1. fluorinated MgO(111), with 13.1 bridging F per nm², recoil ejection of O from the surface, kick along the outward normal to the O atom, which has 6 O-Mg bonds to the surface and lies 2.18 Å below the highest atom, 0.91 nm² cell at 0 K: r²SCAN molecular dynamics (remark: not checked against measurements) outward kinetic energy left to the O once it has escaped (estimated after a recoil of 22.9 eV) 1.96 eV